Relaxed structures from a DFT study of S on Sb's site at the Sb core of the 30° Shockley partial in GaSb (F-43m)

They can include metastable forms and reference structures, such as a clean host or a free molecule. Learned potentials proposed many of the starting structures, and made any amorphous part.

The defect in the dipole's cell (Ga288SSb287, charge -1), relaxed in r2SCAN:
576
Lattice="23.1983 -21.2788 1.0439 21.9976 21.2788 -0.9209 0 0 17.3492" pbc="T T T"
Sb 13.516 10.169 -0.39
Ga 31.078 11.097 -0.302
Sb 18.595 6.628 -0.2
Sb 26.131 6.63 -0.163
Ga 21.107 7.508 -0.162
Ga 28.625 7.518 -0.218
Sb 21.087 10.165 -0.175
Sb 28.598 10.172 -0.22
Ga 16.04 11.047 -0.249
Ga 23.595 11.051 -0.167
Sb 16.072 13.713 -0.218
Ga 26.11 14.601 -0.158
Ga 18.645 3.971 -0.128
Ga 26.198 3.975 -0.106
Sb 23.607 13.708 -0.128
Ga 18.595 14.593 -0.142
Sb 18.664 17.252 -0.052
Sb 26.15 17.255 -0.08
Ga 23.822 0.431 0.047
Ga 21.188 18.151 -0.023
Sb 13.853 -0.468 0.095
Ga 16.337 0.419 0.092
Ga 13.997 -3.11 0.298
Ga 29.064 -3.096 0.262
Sb 31.693 -7.506 0.431
Sb 34.228 -3.877 0.433
Ga 34.211 -6.565 0.533
Sb 11.537 -4.032 0.543
Ga 11.579 -6.67 0.565
Sb 9.083 -7.546 0.654
Ga 6.646 -3.115 0.759
Ga 36.775 -3.036 0.93
Sb 6.843 -0.457 0.912
Ga 4.372 0.449 1.079
Sb 44.604 -0.461 1.183
Ga 42.128 0.446 1.248
Sb 4.594 3.108 1.31
Sb 36.937 -0.39 1.409
Ga 7.152 3.952 1.381
Sb 7.194 6.622 1.485
Ga 37.317 4.06 1.624
Sb 37.354 6.699 1.66
Ga 9.724 7.489 1.677
Ga 12.256 11.093 1.749
Sb 12.252 2.943 1.808
Sb 34.832 3.223 1.827
Ga 32.36 7.573 1.802
Sb 32.341 10.213 1.832
Ga 14.792 3.883 1.936
Sb 14.773 6.57 1.857
Sb 29.886 6.64 1.939
Sb 17.297 10.149 1.932
Ga 29.945 3.983 2.005
Sb 22.374 6.627 2.013
Ga 17.295 7.479 1.951
Ga 24.877 7.513 2.007
Sb 24.852 10.17 1.997
Ga 19.815 11.038 1.989
Ga 27.353 11.063 1.957
Sb 19.839 13.7 2.03
Sb 27.358 13.72 1.996
Ga 22.352 14.591 2.049
Sb 32.52 -0.435 2.13
Sb 19.933 3.088 2.059
Sb 27.461 3.089 2.064
Ga 22.436 3.971 2.074
Sb 22.41 17.25 2.137
Ga 24.922 18.149 2.114
Sb 25.127 -0.455 2.207
Ga 12.409 0.28 2.243
Ga 20.08 0.438 2.232
Ga 27.618 0.435 2.165
Ga 22.775 -17.27 2.349
Sb 17.593 -0.455 2.274
Sb 20.268 -18.167 2.384
Sb 22.838 -14.614 2.43
Ga 25.35 -13.73 2.441
Ga 22.829 -6.642 2.438
Sb 22.767 -3.988 2.366
Ga 17.734 -3.106 2.391
Ga 25.269 -3.108 2.371
Ga 17.85 -13.706 2.496
Sb 17.853 -11.056 2.521
Sb 25.372 -11.071 2.472
Ga 20.352 -10.176 2.473
Ga 27.888 -10.194 2.518
Sb 20.328 -7.523 2.454
Sb 27.879 -7.533 2.491
Ga 15.311 -6.646 2.535
Sb 15.248 -3.995 2.47
Sb 30.352 -3.98 2.475
Ga 32.862 -3.053 2.528
Ga 30.394 -6.641 2.572
Sb 32.944 -11.106 2.68
Ga 12.846 -10.201 2.659
Sb 12.83 -7.558 2.696
Sb 35.478 -7.504 2.738
Ga 10.323 -3.056 2.74
Ga 34.81 0.709 2.66
Ga 7.857 -6.657 2.843
Sb 7.853 -4 2.914
Ga 38.011 -6.655 2.982
Sb 38.067 -3.993 3.072
S 10.375 -0.708 3.12
Ga 8.241 0.33 3.074
Ga 40.617 -3.127 3.169
Sb 3.082 -0.462 3.206
Ga 0.604 0.451 3.275
Sb 40.893 -0.472 3.401
Ga 38.426 0.395 3.506
Sb 8.461 2.997 3.534
Sb 38.54 3.088 3.735
Ga 36.11 7.57 3.848
Ga 10.993 3.878 3.918
Sb 10.993 6.567 3.884
Sb 13.516 10.17 3.945
Ga 33.625 4.175 3.987
Sb 33.589 6.783 3.982
Ga 13.511 7.487 3.997
Ga 31.092 11.06 4.027
Sb 16.13 3.065 4.148
Sb 18.587 6.618 4.135
Ga 28.632 7.52 4.113
Sb 28.598 10.17 4.114
Ga 16.037 11.054 4.087
Sb 16.061 13.723 4.122
Sb 31.208 3.094 4.157
Ga 18.644 3.961 4.204
Ga 26.199 3.97 4.228
Sb 26.139 6.625 4.171
Ga 21.1 7.502 4.172
Sb 21.083 10.159 4.159
Ga 23.591 11.047 4.168
Sb 23.604 13.704 4.206
Ga 18.586 14.594 4.201
Ga 26.109 14.595 4.18
Ga 31.276 0.412 4.308
Sb 23.708 3.085 4.252
Sb 18.643 17.254 4.297
Sb 26.147 17.251 4.263
Ga 21.165 18.151 4.319
Sb 21.384 -0.452 4.386
Sb 28.806 -0.455 4.388
Ga 16.26 0.418 4.404
Ga 23.871 0.434 4.368
Sb 24.008 -18.163 4.511
Ga 26.534 -17.27 4.522
Ga 21.502 -3.105 4.524
Sb 13.757 -0.498 4.481
Ga 19.025 -17.272 4.572
Sb 19.085 -14.615 4.645
Sb 26.601 -14.612 4.612
Ga 21.586 -13.726 4.607
Sb 21.601 -11.069 4.638
Ga 24.108 -10.186 4.636
Sb 24.089 -7.53 4.616
Ga 26.6 -6.654 4.643
Ga 19.075 -6.644 4.626
Sb 19.012 -3.993 4.554
Sb 26.543 -3.998 4.563
Ga 29.048 -3.1 4.605
Ga 29.129 -13.738 4.677
Sb 29.16 -11.07 4.701
Ga 16.604 -10.177 4.7
Sb 16.581 -7.529 4.686
Ga 14.004 -3.134 4.657
Sb 14.116 -11.075 4.795
Ga 31.684 -10.185 4.82
Sb 31.698 -7.505 4.766
Sb 34.246 -3.88 4.767
Ga 11.559 -6.669 4.867
Ga 34.219 -6.567 4.866
Sb 11.53 -4.014 4.888
Sb 9.077 -7.572 4.989
Ga 6.649 -3.129 5.132
Ga 36.817 -3.079 5.245
Sb 6.876 -0.47 5.242
Ga 34.898 0.703 5.173
Ga 4.39 0.451 5.352
Sb 44.527 -0.458 5.547
Ga 42.045 0.446 5.632
Sb 4.594 3.107 5.636
Sb 37.181 -0.46 5.691
Ga 7.152 3.942 5.685
Sb 7.195 6.617 5.796
Ga 37.344 4.064 5.919
Sb 37.363 6.701 5.993
Ga 9.721 7.489 6.014
Sb 34.873 3.201 6.076
Ga 12.255 11.091 6.085
Sb 12.317 3.008 6.172
Sb 14.795 6.608 6.199
Ga 32.353 7.579 6.186
Sb 32.34 10.214 6.191
Ga 14.837 3.938 6.283
Ga 29.936 3.986 6.304
Sb 22.371 6.621 6.347
Sb 29.88 6.641 6.278
Ga 17.315 7.499 6.289
Ga 24.873 7.501 6.338
Sb 17.306 10.162 6.266
Sb 24.84 10.154 6.332
Ga 19.824 11.042 6.325
Ga 27.339 11.033 6.295
Sb 27.328 13.682 6.336
Sb 32.745 -0.377 6.411
Sb 19.938 3.086 6.392
Sb 27.454 3.088 6.404
Ga 22.438 3.967 6.408
Sb 19.845 13.701 6.362
Ga 22.356 14.592 6.383
Ga 24.912 18.156 6.447
Sb 17.628 -0.461 6.543
Ga 20.108 0.436 6.527
Ga 27.573 0.434 6.547
Sb 22.407 17.25 6.467
Sb 25.096 -0.459 6.57
Sb 20.251 -18.166 6.727
Ga 22.761 -17.267 6.691
Sb 22.765 -3.991 6.707
Ga 17.757 -3.111 6.718
Ga 25.265 -3.111 6.711
Ga 12.564 0.388 6.707
Sb 22.829 -14.61 6.77
Ga 17.856 -13.704 6.827
Ga 25.342 -13.722 6.779
Sb 25.371 -11.063 6.809
Ga 20.353 -10.177 6.813
Sb 20.328 -7.525 6.798
Sb 27.887 -7.521 6.828
Ga 22.828 -6.644 6.779
Sb 15.282 -4.02 6.802
Sb 30.375 -3.957 6.806
Ga 32.89 -3.014 6.85
Sb 17.855 -11.056 6.86
Ga 27.89 -10.184 6.857
Ga 15.326 -6.669 6.865
Ga 30.406 -6.624 6.905
Sb 32.942 -11.107 7.016
Ga 12.853 -10.227 6.973
Sb 12.847 -7.592 6.979
Sb 35.472 -7.505 7.078
Ga 10.316 -3.27 7.144
Ga 7.822 -6.723 7.181
Ga 38.002 -6.652 7.332
Sb 7.822 -4.087 7.268
Sb 38.045 -3.987 7.438
Ga 40.589 -3.115 7.519
Sb 3.095 -0.453 7.497
Ga 7.935 0.465 7.507
Ga 0.624 0.454 7.572
Sb 10.291 -0.676 7.732
Sb 40.769 -0.45 7.794
Ga 38.283 0.488 7.943
Sb 8.397 3.078 7.892
Sb 38.509 3.149 8.089
Sb 10.984 6.574 8.225
Ga 36.111 7.563 8.187
Ga 10.982 3.885 8.26
Ga 33.64 4.011 8.3
Sb 33.625 6.667 8.309
Ga 13.508 7.496 8.336
Sb 13.516 10.176 8.282
Ga 16.042 11.05 8.423
Ga 31.077 11.068 8.368
Sb 16.167 3.082 8.486
Sb 31.173 3.121 8.485
Ga 18.668 3.979 8.542
Sb 18.603 6.633 8.473
Sb 26.127 6.623 8.511
Ga 21.113 7.509 8.51
Ga 28.622 7.505 8.455
Sb 21.086 10.165 8.499
Sb 28.593 10.156 8.453
Ga 23.593 11.046 8.506
Sb 16.07 13.716 8.455
Sb 23.595 13.702 8.546
Ga 18.593 14.594 8.532
Ga 26.095 14.588 8.518
Ga 31.401 0.478 8.556
Sb 23.704 3.082 8.592
Ga 26.197 3.97 8.567
Sb 26.122 17.243 8.596
Sb 18.655 17.252 8.622
Sb 21.341 -0.454 8.733
Sb 28.907 -0.446 8.689
Ga 16.457 0.442 8.722
Ga 23.827 0.429 8.718
Ga 21.176 18.152 8.653
Sb 24.011 -18.163 8.842
Sb 14.014 -0.487 8.781
Ga 19.018 -17.266 8.917
Ga 26.534 -17.266 8.855
Sb 26.602 -14.609 8.942
Ga 21.581 -13.723 8.948
Sb 19.008 -3.993 8.898
Sb 26.552 -3.987 8.9
Ga 21.498 -3.106 8.864
Ga 29.063 -3.096 8.937
Sb 19.078 -14.608 8.987
Ga 29.133 -13.75 9.004
Sb 21.602 -11.066 8.978
Sb 29.161 -11.078 9.033
Ga 16.597 -10.189 9.041
Ga 24.109 -10.182 8.975
Sb 16.573 -7.54 9.032
Sb 24.095 -7.525 8.955
Ga 19.066 -6.646 8.966
Ga 26.606 -6.645 8.98
Ga 14.04 -3.148 8.975
Sb 14.1 -11.07 9.142
Sb 31.692 -7.503 9.104
Sb 34.228 -3.876 9.107
Ga 31.682 -10.182 9.155
Ga 11.614 -6.825 9.191
Ga 34.212 -6.564 9.207
Sb 11.629 -4.215 9.192
Sb 9.082 -7.582 9.324
Ga 6.613 -3.134 9.454
Ga 36.776 -3.035 9.605
Sb 6.653 -0.457 9.617
Ga 4.218 0.476 9.73
Sb 44.584 -0.459 9.86
Ga 42.114 0.447 9.924
Sb 4.57 3.119 9.982
Sb 36.944 -0.389 10.087
Ga 7.13 3.981 10.055
Sb 7.182 6.645 10.151
Ga 37.317 4.064 10.305
Sb 37.351 6.705 10.347
Ga 9.718 7.501 10.355
Ga 12.257 11.097 10.423
Sb 12.36 3.045 10.491
Sb 34.832 3.225 10.504
Sb 14.811 6.633 10.531
Ga 32.36 7.568 10.478
Sb 32.343 10.206 10.509
Ga 14.867 3.971 10.614
Sb 29.885 6.637 10.615
Ga 17.328 7.515 10.627
Sb 17.312 10.175 10.607
Ga 27.343 11.041 10.63
Sb 10.371 -0.676 10.666
Sb 19.942 3.09 10.736
Sb 27.458 3.088 10.74
Ga 22.441 3.971 10.749
Ga 29.944 3.981 10.681
Sb 22.374 6.625 10.688
Ga 24.875 7.506 10.681
Sb 24.844 10.159 10.671
Ga 19.827 11.052 10.665
Sb 19.842 13.711 10.705
Sb 27.337 13.691 10.666
Ga 22.353 14.596 10.726
Sb 32.523 -0.433 10.806
Ga 27.613 0.434 10.843
Sb 22.402 17.252 10.812
Ga 24.908 18.151 10.791
Sb 17.629 -0.453 10.943
Sb 25.12 -0.455 10.887
Ga 12.745 0.433 10.889
Ga 20.106 0.44 10.903
Ga 22.766 -17.266 11.024
Sb 22.767 -3.987 11.046
Ga 25.269 -3.108 11.048
Sb 20.261 -18.166 11.058
Sb 22.834 -14.611 11.105
Ga 25.345 -13.726 11.116
Sb 25.369 -11.068 11.147
Sb 20.327 -7.523 11.136
Ga 22.829 -6.642 11.116
Sb 15.28 -4.014 11.149
Sb 30.352 -3.979 11.15
Ga 17.757 -3.107 11.064
Ga 17.849 -13.706 11.175
Sb 17.852 -11.057 11.203
Ga 20.351 -10.176 11.152
Ga 27.887 -10.192 11.189
Sb 27.878 -7.531 11.164
Ga 15.319 -6.664 11.208
Ga 30.394 -6.64 11.247
Ga 32.862 -3.052 11.203
Ga 12.852 -10.219 11.342
Ga 10.346 -3.26 11.294
Ga 34.814 0.709 11.336
Sb 32.942 -11.097 11.352
Sb 12.841 -7.582 11.379
Sb 35.479 -7.501 11.412
Ga 7.832 -6.708 11.51
Sb 7.848 -4.069 11.567
Ga 38.012 -6.653 11.657
Sb 38.067 -3.991 11.748
Ga 8.117 0.442 11.671
Ga 40.617 -3.126 11.847
Sb 3.038 -0.46 11.896
Ga 0.572 0.454 11.959
Sb 40.899 -0.472 12.087
Ga 38.43 0.394 12.188
Sb 8.441 3.062 12.204
Sb 38.541 3.087 12.413
Ga 36.106 7.584 12.537
Ga 11.008 3.894 12.588
Sb 10.994 6.581 12.552
Sb 13.519 10.181 12.621
Ga 33.625 4.178 12.665
Sb 33.588 6.786 12.662
Ga 13.515 7.501 12.673
Ga 31.095 11.066 12.702
Sb 16.153 3.091 12.827
Sb 31.207 3.096 12.834
Sb 18.599 6.631 12.812
Sb 26.139 6.626 12.848
Ga 21.109 7.51 12.849
Ga 28.633 7.522 12.79
Sb 21.089 10.166 12.835
Sb 28.6 10.173 12.789
Ga 16.042 11.062 12.764
Ga 23.596 11.051 12.844
Sb 16.064 13.729 12.798
Sb 23.706 3.086 12.931
Ga 18.662 3.975 12.883
Ga 26.198 3.971 12.905
Sb 23.608 13.708 12.881
Ga 18.589 14.598 12.879
Ga 26.112 14.597 12.852
Sb 26.16 17.253 12.924
Ga 31.275 0.413 12.984
Sb 18.647 17.257 12.976
Ga 21.169 18.153 13
Sb 13.849 -0.474 13.132
Sb 28.805 -0.454 13.064
Sb 21.372 -0.449 13.079
Ga 16.326 0.445 13.077
Ga 23.862 0.434 13.051
Sb 23.998 -18.162 13.185
Ga 26.522 -17.264 13.201
Sb 19.01 -3.988 13.241
Sb 26.543 -3.998 13.24
Ga 21.501 -3.102 13.204
Ga 19.025 -17.272 13.25
Sb 19.086 -14.614 13.323
Sb 26.597 -14.607 13.287
Ga 21.587 -13.727 13.286
Sb 21.601 -11.069 13.316
Ga 24.108 -10.186 13.314
Sb 24.09 -7.53 13.294
Ga 26.601 -6.655 13.32
Ga 19.069 -6.64 13.306
Ga 14.007 -3.125 13.3
Ga 29.048 -3.1 13.281
Ga 29.122 -13.727 13.353
Sb 29.158 -11.063 13.374
Ga 16.601 -10.173 13.382
Sb 16.575 -7.526 13.374
Sb 31.699 -7.503 13.441
Sb 34.247 -3.88 13.442
Sb 14.107 -11.056 13.498
Ga 31.685 -10.182 13.496
Ga 11.559 -6.639 13.53
Ga 34.22 -6.567 13.542
Sb 11.525 -3.982 13.531
Sb 9.082 -7.567 13.66
Ga 6.669 -3.138 13.779
Ga 36.818 -3.081 13.922
Sb 6.897 -0.476 13.868
Ga 34.899 0.703 13.85
Ga 4.414 0.448 14.005
Sb 44.54 -0.458 14.248
Ga 42.056 0.445 14.322
Sb 4.596 3.106 14.302
Sb 37.182 -0.461 14.369
Ga 7.139 3.973 14.365
Sb 7.193 6.639 14.472
Ga 37.344 4.065 14.596
Sb 37.364 6.703 14.672
Ga 9.725 7.493 14.69
Sb 12.329 3.031 14.824
Sb 34.874 3.201 14.752
Ga 12.257 11.093 14.763
Sb 14.803 6.622 14.873
Ga 32.354 7.591 14.865
Sb 17.312 10.171 14.942
Sb 32.338 10.229 14.872
Ga 14.838 3.957 14.956
Ga 29.936 3.992 14.981
Sb 22.373 6.625 15.025
Sb 29.881 6.648 14.955
Ga 17.32 7.51 14.964
Ga 24.875 7.507 15.015
Sb 24.846 10.162 15.008
Ga 19.829 11.05 15.001
Ga 27.345 11.048 14.97
Sb 19.853 13.708 15.039
Sb 27.343 13.699 15.008
Sb 32.745 -0.377 15.086
Sb 19.934 3.089 15.076
Sb 27.454 3.091 15.081
Ga 22.436 3.969 15.088
Ga 22.366 14.599 15.059
Sb 22.427 17.257 15.142
Ga 24.939 18.162 15.117
Sb 25.093 -0.458 15.249
Ga 12.48 0.39 15.228
Ga 20.082 0.438 15.223
Ga 27.571 0.436 15.223
Sb 17.592 -0.449 15.262
Sb 20.254 -18.166 15.405
Ga 22.765 -17.27 15.372
Sb 22.833 -14.613 15.448
Sb 22.763 -3.989 15.387
Ga 17.736 -3.1 15.394
Ga 25.264 -3.11 15.388
Ga 17.857 -13.701 15.505
Ga 25.346 -13.724 15.46
Sb 17.854 -11.053 15.539
Sb 25.373 -11.065 15.486
Ga 20.353 -10.174 15.49
Ga 27.892 -10.186 15.536
Sb 20.325 -7.522 15.476
Sb 27.889 -7.523 15.504
Ga 15.307 -6.645 15.542
Ga 22.826 -6.643 15.456
Sb 15.254 -3.997 15.479
Sb 30.376 -3.958 15.481
Ga 32.89 -3.014 15.525
Ga 30.407 -6.625 15.581
Sb 32.944 -11.104 15.691
Ga 12.836 -10.163 15.668
Sb 12.809 -7.512 15.691
Ga 10.313 -3.084 15.749
Sb 35.474 -7.504 15.755
Ga 7.837 -6.689 15.849
Sb 7.862 -4.052 15.922
Ga 38.004 -6.652 16.009
Sb 38.048 -3.987 16.115
Ga 8.097 0.435 16.079
Ga 40.592 -3.116 16.197
Sb 3.174 -0.451 16.192
Ga 0.684 0.446 16.262
Sb 10.428 -0.585 16.49
Sb 40.771 -0.452 16.475
Sb 8.383 3.066 16.542
Ga 38.284 0.486 16.62
Sb 38.513 3.145 16.762
Ga 10.95 3.865 16.908
Sb 10.984 6.56 16.895
Ga 36.108 7.574 16.859
Ga 33.64 4.014 16.974
Sb 33.624 6.671 16.983
Ga 13.501 7.486 17.012
Ga 31.403 0.479 17.229
Sb 16.143 3.066 17.161
Sb 31.174 3.123 17.159
Sb 23.705 3.085 17.269
Sb 21.332 -0.451 17.416
Sb 28.91 -0.446 17.362
Sb 24.025 -18.166 17.518
Ga 26.549 -17.276 17.531
Ga 21.487 -3.103 17.54
Ga 19.022 -17.267 17.593
Sb 26.61 -14.617 17.62
Ga 21.584 -13.724 17.624
Sb 24.097 -7.526 17.629
Ga 19.057 -6.639 17.64
Sb 18.992 -3.986 17.573
Sb 26.553 -3.988 17.574
Sb 19.081 -14.61 17.662
Ga 29.14 -13.754 17.691
Sb 21.604 -11.067 17.652
Sb 29.164 -11.082 17.714
Ga 16.592 -10.176 17.716
Ga 24.111 -10.183 17.651
Sb 16.562 -7.525 17.705
Ga 26.608 -6.646 17.655
Sb 14.094 -11.055 17.812
Ga 31.684 -10.185 17.833
